According to r²SCAN+rVV10, the etch step F2(g) → F (on a further Si) + F (on the site's neighbour Si and the site's own Sn), with the surface's Si-Sn (the named bond) parted (the first reaction of F2 near the Sn-Si back bond of (*Si)2SnF2; once the site has reacted with 1 F2; Sn in place of the reacting Si atom) on F-Si(100) surface (2×1, 1 F on each dimer atom) (A_cell = 1.18 nm²) (remark: the saddle may be that of another motion) has a change Δp in the outward component of the cell's electric dipole moment from the starting surface to the activated complex of 0.04 e Å and a Hirshfeld charge at the saddle point on the Si atom taking part in the reaction of -0.03 e. At the r²SCAN+rVV10 level, the etch step (*O)2SiF2 + H2O(g) → (*O)SiF2(OH) + *OH (H2O breaking the Si-O back bond) on a-SiO2 (4.1 F/nm²) (fourfold-coordinated Si, initially 1.56/1.58 Å from its F neighbors and 1.60/1.61 Å from its O neighbors, 1.61 Å bond dissociates, 1.45 nm² simulation cell) (remark: one patch of a glass that a learned potential made; one site of one small amorphous model; the surface is metastable, as it has a lower form) shows a change Δp in the outward component of the cell's electric dipole moment from the starting surface to the activated complex of 0.10 e Å and an outward supercell dipole with surface-bound products minus that of the starting surface of 0.03 e Å.